Within r2SCAN ΔSCF on r2SCAN+rVV10 geometries, an O atom (bonded to C, and to Ga of the surface; one of 2 alike) of intact adsorbed CO2 on bare (10-10) face of GaN (coverage 1.01 per nm²) (remark: its lab check passed, but had no case like this) is found to have an O 1s binding energy (referenced to the vacuum level of the adsorbate-free surface, calibrated to one measured line) of 536.53 eV.

the gas-phase silylation Cu(dmap)2 + SiH2Cl2 → Cu(SiHCl2)(dmap) + Hdmap (Hdmap: 1-dimethylamino-2-propanol, dmap: 1-dimethylamino-2-propoxide) was studied in transition-state theory with Eckart tunneling on ωB97M-V//ωB97X-D3(BJ) (remark: not checked against measurements), where its log10 k_HPL at 100 °C (k in cm³/molecule/s) equals -23.0, its log10 k_HPL at 200 °C (k in cm³/molecule/s) equals -21.6, its log10 k_HPL at 300 °C (k in cm³/molecule/s) equals -20.6 and its log10 k_HPL at 400 °C (k in cm³/molecule/s) equals -19.9.

Within ωB97M(2) with measured sublimation enthalpies, the reaction Pt(acac)2(g) + 3/4 (CH3)3CNH2(g) → Pt(s) + 7/4 Hacac(g) + 3/4 CH3C(CH2)NH2(g) + 3/4 C2H4(g) + 1/2 CO(g) (Hacac: acetylacetone (enol), acac: acetylacetonate) (remark: the same calculation in ωB97M-V missed its lab check) is found to have an enthalpy change of the reaction at 298 K of 0.41 eV.

Within optB86b-vdW on r2SCAN geometries, vacancy-assisted Ta migration in RhAl in Pm-3m (on Al's site, paired with a vacancy of Al) (remark: not checked against measurements; may not be converged with the cell's size) is found to have a solute–vacancy binding enthalpy at 0 K (positive when the pair is bound) of 0.19 eV.